Computed values

Compound	Case	Functional	Remark	Result
Hf2Si2O5N2 (amorphous)	reaction Si-N + H2 → Si-H + H-N of one molecule with one Si-N bond, one site selected as typical, initial bond length 1.69 Å, attacked Si linked to 2 O and 2 N, leaving-group N to 3 Si at 120° and 151° to the bond being broken	PBE0-D3(BJ) on r²SCAN+rVV10 geometries	the same calculation in r2SCAN+rVV10 missed its lab check on reaction energies; a learned potential made the glass; other bonds change too; the search is unsure in glasses with a metal; the attacked bond doesn't fully break	overall reaction energy from the free gas molecule and guest-free glass to the product (negative if downhill) 1.40 eV
decomposition of Zr(CH3)F3* to ZrF3* + CH3* on D0₂₃-structured (I4/mmm) ZrAl3(110) with Al termination	-	RPBE//rev-vdW-DF2	this method puts whole depositions too far uphill	surface reaction energy ΔE, each adsorbate in its own cell 0.27 eV
the reaction Al(C2H5)Cl* → AlCl* + C2H5* on Al-terminated NiAl(100)	-	rev-vdW-DF2	this method puts whole depositions too far uphill	surface reaction energy ΔE, each adsorbate in its own cell -0.52 eV
otherwise H-covered Ge(001)-2×1	reaction GeCl3* + H* → GeCl2* + HCl(g) (elimination from an adsorbed fragment; the group's Cl leaves with the other site's H) at neighbouring atoms of two dimers in one row (Ge-GeCl3 and Ge-H), 2.56 nm² cell	RPBE//r²SCAN+rVV10	not checked against measurements	ΔEr at the best site identified, products at infinite separation 0.78 eV
NH2* → NH* + H* on Si-terminated tetragonal WSi2(112) with 14.5 preadsorbed Si atoms/nm²	A = 1.24 nm²	rev-vdW-DF2	not checked against measurements; the surface itself rearranges; an adsorbed state may be short-lived; the search may have missed a lower arrangement of the layer	surface reaction energy ΔE, each adsorbate in its own cell -0.61 eV
surface reaction cod* → cyclo[CH2CH2CHCHCH2CHCHCH]* + H* on the (111) facet of Pt	cod: 1,5-cyclooctadiene	r²SCAN+rVV10//rev-vdW-DF2	not checked against measurements	surface reaction energy ΔE, each adsorbate in its own cell -0.48 eV
reaction Si2H6* → SiH3SiH2* + H* on Si-terminated IrSi(011) (axes b < a < c) precovered with 4.4 PF3 per nm²	A = 1.57 nm²	RPBE//rev-vdW-DF2	not checked against measurements; the surface itself rearranges; a bond is so stretched that an adsorbate may be little more than its pieces	surface reaction energy ΔE, each adsorbate in its own cell 0.85 eV
HCHO* dissociation to CH2* + O* on PF3/Ir(111) with 2.9 PF3 species/nm²	A = 1.03 nm²	optB88-vdW//rev-vdW-DF2	not checked against measurements; an adsorbed state may be short-lived	surface reaction energy ΔE, each adsorbate in its own cell -0.09 eV